At the HSE06 level, interstitial H near the interface of amorphous La2O3 on amorphous SiO2 (3.0 Å into the amorphous La2O3 from interface 2, bonded to 1 La + 1 O at charge +1, bonded to 3 La at charge -1) (remark: one site in one model; one charge is only metastable; the H stays a proton, with its electrons on the stack's own atoms; not converged with the cell's size; its depth differs with its charge; this method missed its lab check) shows a transition level above valence band of amorphous La2O3 (+1/0) of 4.80 eV, a transition level below conduction band of amorphous La2O3 (+1/0) of -0.08 eV, a transition level above valence band of amorphous SiO2 (+1/0) of 6.91 eV and a transition level below conduction band of amorphous SiO2 (+1/0) of 0.56 eV.
At the HISS level, interstitial H atom in the vicinity of the a-La2O3/a-HfO2 interface (within amorphous La2O3, 6.3 Å off interface 2, attached to 1 O in charge state q = +1, to 4 La in charge state q = -1) (remark: one site in one model; a metastable level in HSE06; the H stays a proton, with its electrons on the stack's own atoms; the same calculation in HSE06 missed its lab check) shows a transition level above valence band of amorphous La2O3 (+1/0) of 4.57 eV.